First-principles data

* amorphous In-Ga-Zn oxide (In:Ga:Zn = 1:3:6), In atom (neighbours O at 2.11, 2.13, 2.14, 2.15 and 2.24 Å; nearest metal Zn at 3.23 Å; 5.23 Å from the defect) at an O vacancy (charge +1; the missing O was bonded to 2 Ga and 2 Zn; nearest metals Ga at 1.9 Å, Zn at 2.4 Å, Zn at 2.4 Å, Ga at 2.7 Å and Ga at 3.5 Å): r2SCAN (remark: a learned potential made the glass; this form is never the stable one in HSE06) net s spin on the atom (in its PAW sphere) 0.001 electrons, net p spin on the atom (in its PAW sphere) 0.000 electrons, net d spin on the atom (in its PAW sphere) 0.000 electrons
* the bcc W(110) / 4 atomic planes of hcp Ti(0001) / bcc W(110) junction, listed from the bottom up, matched at 15:14:15 surface cells, strained by up to 1.3%, close-packed rows parallel: PBEsol (remark: the same calculation in r2SCAN missed its lab check; an idealized interface) work of adhesion (between the Ti and the upper W) 5.38 J/m²
* Si dangling bond with mixed back-bonding (two O, one Si) near SiO2-covered Si(001), model 2, 0.9 Å into the amorphous SiO2 from interface 1, total charge 0, reaction: Si-H → bare Si + H in a nearby bond: HSE06 (remark: one path at one site in one model; this method missed its lab check) reaction energy (final less initial state) 2.65 eV
* cubic BAs, Zr_{B} center, q = +1, with off-site relaxation of the zirconium atom: r²SCAN + T-matrix (remark: not checked against measurements) resonant phonon-scattering frequency 3.2 THz
* cation-codoped polar orthorhombic HfO2 containing Lu (3.12% of cation sites) and Ta (3.12% of cation sites), cell and ions relaxed to zero stress, single Hf30LuTaO64 SQS cell: LDA (remark: not checked against measurements) Hill bulk modulus 236 GPa, Hill shear modulus 119 GPa
* RuAl in Pm-3m, isolated 2.32 nm thick (110) slab, 11 monolayers, 300 K, transport along [001]: r2SCAN (remark: not checked against measurements; magnetic here, unlike the bulk, perhaps spuriously; functionals differ widely on its moments) ballistic conductance per width (Fermi level shifted by -0.2 eV) 37.5 G₀/nm, ballistic conductance per width (Fermi level shifted by -0.1 eV) 35.9 G₀/nm, ballistic conductance per width (Fermi level shifted by +0.1 eV) 32.6 G₀/nm, ballistic conductance per width (Fermi level shifted by +0.2 eV) 29.0 G₀/nm
* clean C54 TiSi2(001) surface, surface Ti atom (bonded to 8 Si; 0.1 Å below the surface's top heavy atom; one of 8 alike): PBEsol ΔSCF on r²SCAN+rVV10 geometries (remark: its lab check passed, but had no case like this; the thin slab distorts; the surface is metastable, as it has a lower form) core-level Ti 2p3/2 binding-energy shift (relative to the substrate's own line) 0.36 eV
* corundum-type Ga2O3, K_{i} center, growth conditions chosen to minimise the dopant's formation energy, K chemical potential -1.53 eV referenced to the element: r²SCAN with HSE06 band edges (remark: a lower state may be missing; not checked against measurements) formation energy with Fermi level at valence band top (charge +1) 4.22 eV, formation energy with Fermi level in mid gap 6.54 eV
* Sr2Au6Ga3 in R-3c, r2SCAN-relaxed structure: PBEsol + Boltzmann transport with a constant mean free path (remark: not checked against measurements) transverse orbital magnetoresistance Δρ/ρ (averaged over three axes, with field times mean free path at 100 T nm) 5.4 %, transverse orbital magnetoresistance Δρ/ρ (averaged over three axes, with field times mean free path at 1000 T nm) 110 %, longitudinal orbital magnetoresistance Δρ/ρ (averaged over three axes, with field times mean free path at 100 T nm) 3.0 %, longitudinal orbital magnetoresistance Δρ/ρ (averaged over three axes, with field times mean free path at 1000 T nm) 41 %
* gas-phase dissociative ionization e⁻ + MoCp → Mo + Cp⁺ + 2 e⁻: r²SCAN-D4//ωB97X-D3(BJ) (remark: not checked against measurements) thermochemical threshold energy at 0 K 10.29 eV
* the reaction BH2N(C(CH3)(NCH3))(CH3)* → Me-amd* + BH2* on Rh(111), Me-amd: N,N'-dimethylacetamidinate: RPBE//rev-vdW-DF2 activation barrier from the adsorbed reactant 0.77 eV, energy of the transition state relative to the gas-phase reactant -0.18 eV
* gaseous BeO, name: beryllium monoxide: ωB97X-D3(BJ) Be-O distance 1.325 Å
* B(NH2)2⁻ formation by electron attachment to gas-phase BH(NH2)2 with loss of a neutral hydrogen atom: PBE0-D3(BJ)//ωB97X-D3(BJ) (remark: not checked against measurements) thermochemical threshold energy at 0 K 4.47 eV
* polar orthorhombic (Pca21) Hf0.25Zr0.75O2 with Y on 12.5% of the cation sites and compensating vacancies on 3.12% of the O sites, stress-free, one quasi-random Zr21Hf7Y4O62 cell, single domain, axis 1 the long one and 3 along the polarization as counted from fluorite: r2SCAN (remark: not checked against measurements; a more distorted form of the stress-free polar phase is lower) piezoelectric constant e33 -0.76 C/m², piezoelectric constant e31 -0.30 C/m², piezoelectric constant e32 -1.01 C/m², piezoelectric constant e15 0.13 C/m², piezoelectric constant e24 0.75 C/m²
* α-cristobalite SiO2(101) with 4.9 single silanols per nm², etch step (*O)2(*S)SiF + HF(g) + HF(g) → (*O)(*S)SiF2 + *OH + HF(g) (HF breaking the Si-O back bond, with a second HF as the proton's relay; S in place of one of the site's O neighbours), 1.63 nm² cell: r²SCAN+rVV10 lower bound on the transition state's imaginary frequency 328 cm-1
* hexafluoroacetylacetone (enol) adsorbed on a free monolayer of MoS2, with one top S in 16 missing, coverage 0.72 per nm², intact: r²SCAN+rVV10 (remark: not checked against measurements) adsorption energy (negative if bound) -0.61 eV